Calculated properties

## orthorhombic Ba12Au5In (space group Immm)
r²SCAN results
saturation magnetisation μ_0M_s: 0.00 T
DOS spin polarization at EF: 0.0 %

## Rb3K3CrCl8 (space group C2/m)
HSE results
calculated Eg^dir: 3.42 eV

## monoclinic La3Mg2Co2 (space group C2/m)
r²SCAN results
average La Bader charge: 0.92 e
average Mg Bader charge: -0.14 e
average Co Bader charge: -1.24 e

## Na2MnHfS4 (space group P2/m)
r2SCAN shifted to the HSE06 gap results
index of refraction at 589 nm almost perpendicular to the ab-plane: 2.37
RI at 589 nm (along b): 2.68
refractive index at 589 nm in a direction 7° from the a axis: 2.81

## cubic PrNi4Cd (space group F-43m)
r²SCAN results
average Pr Bader charge: 1.38 e
average Ni Bader charge: -0.37 e
average Cd Bader charge: 0.11 e

## orthorhombic V12Sn3Sb (space group Pmmm)
r²SCAN results
plasma frequency: 1.14 eV
√⟨v_F²⟩: 1.10 ×10⁵ m/s
product of electrical resistivity ρ and carrier mean free path λ: 45.1 ×10⁻¹⁶ Ω m²
smallest intraband plasma frequency: 1.02 eV
ħω_p (max): 1.30 eV
best-axis ρλ: 36.0 ×10⁻¹⁶ Ω m²

## monoclinic K2MgBr6 (space group C2/m)
r2SCAN+rVV10 results
Re(ε) at 633 nm: -0.29
absorptive part ε2 of the complex permittivity for 633 nm light: 0.32

## orthorhombic Ta3WB4 (space group Amm2)
r²SCAN results
average QTAIM atomic volume of Ta: 12.4 Å³
average QTAIM atomic volume of W: 14.2 Å³
average QTAIM atomic volume of B: 9.1 Å³

## 1T-PdSe2 (space group P-3m1)
r2SCAN+rVV10 results
volume-specific absorption cross-section σ_abs/V of a small sphere in H₂O (400–700 nm): 13 μm²/μm³
volume-specific absorption cross-section σ_abs/V of a small sphere in H₂O (700–1350 nm): 3.8 μm²/μm³

## rhombohedral Cs2TlScBr6 (space group R-3)
r2SCAN+rVV10 results
electron occupation of the 5p subshell per cesium atom: 6.0
occupied Cs 5p band center relative to the valence band maximum: -7.03 eV
electron occupation of the 6s subshell per thallium atom: 1.9
occupied Tl 6s band center relative to the valence band maximum: -3.22 eV
electron occupation of the 6p subshell per thallium atom: 0.9
electron occupation of the 3d subshell per scandium atom: 1.6

## cubic CuCr5S8 (space group F-43m)
r²SCAN results
absorptive part of the interband relative permittivity at 0.5 eV: 20
absorptive part of the interband relative permittivity at 0.75 eV: 8.4
absorptive part of the interband relative permittivity at 1 eV: 4.6
absorptive part of the interband relative permittivity at 1.25 eV: 3.4
absorptive part of the interband relative permittivity at 1.5 eV: 3.9
absorptive part of the interband relative permittivity at 2 eV: 6.0

## monoclinic K2Ca2PoO6 (space group C2/m)
r²SCAN results
V/N: 17 Å³/atom

## MnNi14Cu (space group P4/mmm)
r²SCAN results
Cu quadrupolar coupling constant CQ (absolute value): 2.77 MHz
highest NQR transition frequency for Cu: 1.38 MHz

## La5Ga4SnSb10 (space group P1)
r2SCAN+rVV10 results
formation energy: -0.8 eV per atom

## orthorhombic Mn3Ir (space group Cmcm)
r²SCAN results
electronic DOS at the Fermi energy: 0.43 per eV per atom

## triclinic C14H16N4O3 (space group P-1)
r2SCAN+SOC results
spin splitting of the valence band: 0.00 meV
spin-splitting parameter α of the valence band: 0.00 eV Å
conduction band spin-splitting energy: 0.00 meV
SOC-induced spin-splitting parameter α (conduction band): 0.00 eV Å

## Ca3Al2Ge3 (space group Cmcm)
r²SCAN results
absorptive part of the interband relative permittivity at 0.5 eV: 29
absorptive part of the interband relative permittivity at 0.75 eV: 18
absorptive part of the interband relative permittivity at 1 eV: 21
absorptive part of the interband relative permittivity at 1.25 eV: 20
absorptive part of the interband relative permittivity at 1.5 eV: 15
absorptive part of the interband relative permittivity at 2 eV: 16

## HfFe4B4 (space group P42/nmc)
r²SCAN results
magnitude of the spin contribution to the iron magnetic moment in the presence of SOC: 0.83 Bohr magnetons

## Mn13Fe2 (space group P-1)
r²SCAN results
V/N: 14 Å³/atom

## tetragonal FePdPt2 (space group P4/mmm)
r²SCAN results
reflectivity for light of wavelength 450 nm: 66 %
reflectivity for light of wavelength 550 nm: 68 %
reflectivity for light of wavelength 633 nm: 71 %
reflectivity for light of wavelength 650 nm: 72 %

## orthorhombic Sc3SbO7 (space group C222_1)
HSE results
calculated Eg^dir: 5.38 eV
calculated band gap in the presence of spin-orbit coupling: 5.22 eV
calculated direct band gap with SOC: 5.38 eV

## orthorhombic La2CuSi3 (space group Fmmm)
r²SCAN results
formation energy: -0.8 eV per atom

## trigonal Mo2Cr (space group P-3m1)
r²SCAN results
average QTAIM atomic volume of Mo: 16.2 Å³
average QTAIM atomic volume of Cr: 11.9 Å³

## rhombohedral ErMo6Se8 (space group R-3)
r²SCAN results
absorptive part of the interband relative permittivity at 0.5 eV: 8.6
absorptive part of the interband relative permittivity at 0.75 eV: 4.0
absorptive part of the interband relative permittivity at 1 eV: 2.3
absorptive part of the interband relative permittivity at 1.25 eV: 2.6
absorptive part of the interband relative permittivity at 1.5 eV: 5.5
absorptive part of the interband relative permittivity at 2 eV: 12

## orthorhombic RbNdF4 (space group Pnma)
r2SCAN shifted to the HSE06 gap results
static index of refraction (electronic only): 1.53
electronic contribution to the dielectric constant: 2.34
real part of the complex refractive index at 589 nm: 1.54
optical birefringence (λ → ∞): 0.008
Δn at 589 nm: 0.009
Abbe number: 94

## rhombohedral Mn3CrS6 (space group R-3)
HSE results
calculated Eg (one spin channel): 2.60 eV

## CuAgIn (space group Ima2)
r²SCAN results
electron occupation of the 3d subshell per copper atom: 9.8
occupied Cu 3d band center relative to the Fermi level: -3.15 eV
electron occupation of the 4d subshell per silver atom: 9.8
occupied Ag 4d band center relative to the Fermi level: -5.22 eV
electron occupation of the 5s subshell per indium atom: 1.3
occupied In 5s band center relative to the Fermi level: -5.95 eV

## orthorhombic RhPTe (space group Pca2_1)
r²SCAN results
energy above the ground-state hull: 23 meV per atom
atomization energy per atom: 4.29 eV per atom
theoretical density: 7.74 g/cm^3
formation energy with SOC: -0.580 eV per atom

## monoclinic BaSr2(BO3)2 (space group C2/m)
r²SCAN results
B–O nearest-neighbor distance: 1.37 Å
Sr–O nearest-neighbor distance: 2.52 Å
Ba–O nearest-neighbor distance: 2.65 Å

## tetragonal Sr2LaRh4Sn3 (space group P-4m2), Mössbauer signal from 119Sn nuclei
r²SCAN results
mean isomer shift δ with respect to CaSnO3 or SnO2: 1.76 mm/s

## monoclinic KMn2Cl6 (space group C2/m)
r2SCAN+U+rVV10 shifted to the HSE06 gap results
refractive index at 589 nm in a direction 36° from the a axis: 1.74
refractive index (589 nm, 33° from c): 1.71
RI at 589 nm (along b): 2.31

## trigonal LiMnCrF6 (space group P-31c)
r2SCAN+U results
V/N: 12 Å³/atom